Formula, Symmetry, Method, Result
BaSr2In2Sb4, C2/m, r2SCAN+rVV10, computed SOC-corrected band gap 0.00 eV
ScZr2Ni4Ge2Si2, No. 71, r2SCAN, C44 100 GPa; C55 96.8 GPa; C66 117 GPa
RbBS3, No. 14, r2SCAN shifted to the HSE06 gap, "refractive index n along [100] at λ = 589 nm 1.94; refractive index at 589 nm for light polarized along b 1.99; n(589 nm, E ⊥ ab) 2.24"
C10H4O2S2, No. 14, r2SCAN+rVV10, absolute value of eQV_zz/h at the sulfur nucleus 25.2 MHz; highest S NQR frequency 12.7 MHz
SmTe2, No. 129, r2SCAN+rVV10, spectral position of the reflectivity minimum 570 nm; minimum reflectance of the dip 25 %
Ba3Al2Se6, No. 15, r2SCAN+rVV10, volume 30.0 Å³/atom
Ca8Ag2Au, No. 12, r2SCAN, bulk modulus K 24 GPa
C14H30CoN2O16, P-1, r2SCAN+U+rVV10, 2p-projected electron count per N site in the occupied bands 3.7; occupied N 2p band center relative to the valence band maximum -7.44 eV; 1s-projected electron count per H site in the occupied bands 0.5; occupied H 1s band center relative to the valence band maximum -6.58 eV; 3d-projected electron count per Co site in the occupied bands 7.2; occupied Co 3d band center relative to the valence band maximum -1.97 eV
TbAl2Si2, No. 164, r2SCAN, mean atoms-in-molecules (AIM) charge on Tb 1.51 e; mean atoms-in-molecules (AIM) charge on Al 1.82 e; mean atoms-in-molecules (AIM) charge on Si -2.57 e
CdGa2I2Br2, No. 12, r2SCAN with spin–orbit coupling, valence-band spin splitting 0.00 meV; valence-band spin-splitting constant 0.00 eV Å; conduction-band spin splitting 0.00 meV; k-linear conduction-band spin-splitting coefficient 0.00 eV Å
KAl2Br8, P-1, HSE06, largest sphere-integrated Br moment magnitude 0.32 μB
Pd5Au2Bi, No. 139, r2SCAN, CIELAB lightness L* 83; a* 0.00; CIE 1976 b* coordinate 5; C* (CIELAB color) 5